Calculated properties

We ran r2SCAN on intermetallic SrMg3Ag2 (P6/mmm, hexagonal) and found that its formation energy from the elements is -0.20 eV atom⁻¹.
When Sc3TiNiPt (P4/mmm) (1 + 1 superlattice) is calculated with PBEsol (remark: doubtful), the formation energy from the elements is -0.53 eV atom⁻¹.